Calculated properties

1. Mg3VO4 (space group Cmmm), at T = 600 K: r2SCAN+U κ_L along a 14 W m-1 K-1, b-axis lattice thermal conductivity 12 W m-1 K-1, lattice part of the thermal conductivity along c 16 W m-1 K-1
2. MgNi3F8 (space group R-3m), at 600 K: r2SCAN+U+rVV10 lattice thermal conductivity (k_L) 6.1 W m-1 K-1, isotopically pure lattice thermal conductivity 6.1 W m-1 K-1, phonon thermal conductivity for a grain size of 100 nm 5.2 W m-1 K-1, phonon thermal diffusivity D_ph 1.7 mm²/s, isochoric heat capacity per unit volume 3.52 MJ/(m³ K), heat-capacity-weighted anharmonic phonon linewidth as a percentage of frequency 3.6
3. praseodymium vanadate (PrVO4) (space group I41/amd), at T = 300 K: DFT-r2SCAN κ_L along a 8.3 W m-1 K-1, b-axis lattice thermal conductivity 8.3 W m-1 K-1, lattice part of the thermal conductivity along c 11 W m-1 K-1
4. Li14P2O3N6 (space group P-3), at T = 600 K: DFT-r2SCAN lattice thermal conductivity (k_L) 3.9 W m-1 K-1, isotopically pure lattice thermal conductivity 4.0 W m-1 K-1, phonon thermal conductivity for a grain size of 100 nm 3.6 W m-1 K-1, phonon thermal diffusivity D_ph 0.94 mm²/s, isochoric heat capacity per unit volume 4.19 MJ/(m³ K), heat-capacity-weighted anharmonic phonon linewidth as a percentage of frequency 5.1
5. kusachiite (copper bismuthate), at T = 300 K: DFT-r2SCAN lattice thermal conductivity (k_L) 5.0 W m-1 K-1, isotopically pure lattice thermal conductivity 5.0 W m-1 K-1, phonon thermal conductivity for a grain size of 100 nm 3.1 W m-1 K-1, phonon thermal diffusivity D_ph 2.2 mm²/s, isochoric heat capacity per unit volume 2.28 MJ/(m³ K), heat-capacity-weighted anharmonic phonon linewidth as a percentage of frequency 2.5
6. hexagonal Mn5Si3, at T = 300 K: DFT-r2SCAN (remark: metallic, and in good metals electrons carry most of the heat; the lattice part leaves out scattering by electrons, so may be too high) κ_L along a 7.0 W m-1 K-1, b-axis lattice thermal conductivity 7.0 W m-1 K-1, lattice part of the thermal conductivity along c 12 W m-1 K-1 [measured: thermal conductivity 6.69 W/(m K) (293 K)]
7. Ba3CuPtO6 (space group C2/c), at T = 300 K: DFT-r2SCAN lattice thermal conductivity (k_L) 4.7 W m-1 K-1, isotopically pure lattice thermal conductivity 4.7 W m-1 K-1, phonon thermal conductivity for a grain size of 100 nm 3.3 W m-1 K-1, phonon thermal diffusivity D_ph 2.1 mm²/s, isochoric heat capacity per unit volume 2.22 MJ/(m³ K), heat-capacity-weighted anharmonic phonon linewidth as a percentage of frequency 1.7
8. ZrGeSeS3 (space group Cmc21), at T = 300 K: r2SCAN+rVV10 lattice thermal conductivity (k_L) 9.8 W m-1 K-1, isotopically pure lattice thermal conductivity 10 W m-1 K-1, phonon thermal conductivity for a grain size of 100 nm 6.0 W m-1 K-1, phonon thermal diffusivity D_ph 5.9 mm²/s, isochoric heat capacity per unit volume 1.67 MJ/(m³ K), heat-capacity-weighted anharmonic phonon linewidth as a percentage of frequency 0.80